At the DFT (r2SCAN) level, WZrHf2C4 [C2/m, monoclinic] shows a density of states within about 0.2 eV of the Fermi energy of 0.282 states/eV per atom.
According to PET-OMAD-S+D3(BJ) (machine-learned potential), Hg2CdSeTe2 [P3m1, trigonal] has an atomic volume of 31.3 A^3/atom.